Computed values

When a sheet of Mo3WTe8 is calculated with revPBE (remark: doubtful: it includes the strain energy of another functional's geometry), the mixing energy relative to isostructural MoTe$_{2}$ and WTe$_{2}$ sheets is -0.348 meV/atom.
We ran rSCAN on a 2D slab of MoTe$_{4}$W (remark: doubtful: it includes the strain energy of another functional's geometry) and found that its mixing energy relative to isostructural MoTe$_{2}$ and WTe$_{2}$ sheets is -0.805 meV/atom.
When a 2D slab of Mo$_{2}$Te$_{6}$W is calculated with DFT-PBEsol (remark: doubtful: the cell and its end members may not have kept one structure), the mixing energy relative to isostructural MoTe$_{2}$ and WTe$_{2}$ sheets is -1.018 meV/atom.
We ran MACE-MPA-0+D3(BJ) (machine-learned potential) on a sheet of MoW2Te6 (remark: doubtful: the cell and its end members may not have kept one structure) and found that its mixing energy relative to isostructural MoTe$_{2}$ and WTe$_{2}$ sheets is 5.038 meV/atom.